Simulation summary

Formula & Symmetry & System & Theory & Remark & Isotropic hyperfine coupling constant of ¹⁷⁷Hf [MHz] & ¹⁷⁷Hf anisotropic hyperfine parameter b (A∥ = a + 2b) [MHz] \\
\hline
alpha-Al2O3 & R-3c & C on O's site next to Hf on Al's site, charge 0, spin 1/2, about C1 symmetry, nucleus: Hf with 5 O at 1.99 to 2.15 Å and 1 C at 2.05 Å, part of the defect, 2.05 Å from the atom with the most spin & DD-PBE0 on HSE06 geometries & the isotropic part lacks core polarization & 217 & 19.8 \\
monoclinic HfO2 & P21/c & interstitial Rh, charge 0, spin 1/2, about C1 symmetry, nucleus: Hf with 7 O at 2.04 to 2.35 Å, 2.9 Å from the atom with the most spin & HSE06 & hardly checked against measurements for such a metal; this charge is never the stable one; the isotropic part lacks core polarization & -4.41 & -0.24 \\
Hf1 O4 Si1 & I41/amd, No. 141 & (Al_Si–N_O) defect complex, charge +3, spin 1/2, about C1 symmetry, nucleus: Hf with 8 O at 2.07 to 2.64 Å, 3.44 Å from the atom with the most spin & r2SCAN on HSE06 geometries & the isotropic part lacks core polarization & 5.70 & 1.43 \\
Hf1 O4 Zr1 & Pc, No. 7 & (Al_Hf–C_O) defect complex, polar orthorhombic phase, Hf and Zr in alternate (001) planes, charge 0, spin 1/2, on the O site with 2 Hf and 1 Zr at a mean 2.11 Å, about C1 symmetry, nucleus: Hf with 7 O at 2.09 to 2.28 Å, 3.11 Å from the atom with the most spin & DD-PBE0 on HSE06 geometries & the isotropic part lacks core polarization & 23.6 & 1.17 \\